## Al4GaN5 [R-3m]
DFT (PBEsol) results
density: 4.836 g/cm³
mean distance to the nearest neighbour: 2.034 Å
lattice constant a: 2.886 Å
lattice constant c: 35.37 Å
mean distance from the Al site to its 6 nearest neighbours: 2.031 Å

## Ta₄NiS₈ [P3̄m1]
PBE+D3(BJ) results
density: 7.754 g/cm³
mean distance to the nearest neighbour: 2.438 Å
lattice constant a: 3.311 Å
lattice constant c: 23.44 Å
mean distance from the Ni site to its 6 nearest neighbours: 2.344 Å

## LuHfNO₂ [Pmma]
r2SCAN meta-GGA results
density: 9.942 g/cm³
mean distance to the nearest neighbour: 2.072 Å
lattice constant a: 5.903 Å
lattice constant b: 3.823 Å
lattice constant c: 5.912 Å
mean distance from the Lu site to its first shell of neighbours: 2.163 Å

## K₃Cl₂Br [P3m1]
DFT (PBE) results
density: 2.192 g/cm³
mean distance to the nearest neighbour: 3.221 Å

## In₂AsSb [P4̄m2]
DFT (PBE) results
remark: doubtful
density: 5.416 g/cm³

## CaSrTi2O6 [Fm-3m]
DFT (PBEsol) results
density: 4.573 g/cm³
mean distance to the nearest neighbour: 2.096 Å
lattice constant a: 7.742 Å
mean distance from the Ca site to its 12 nearest neighbours: 2.737 Å

## Sb₄NI [P3m1]
rev-vdW-DF2 results
density: 6.623 g/cm³
mean distance to the nearest neighbour: 2.790 Å
lattice constant a: 3.880 Å
lattice constant c: 24.16 Å
mean distance from the Sb site to its first shell of neighbours: 2.808 Å

## NiPt [Pm3̄m], at 1.5 gigapascals
DFT (PBEsol) results
density: 16.62 g/cm³
mean distance to the nearest neighbour: 2.544 Å
shortest distance from Pt to another atom: 2.544 Å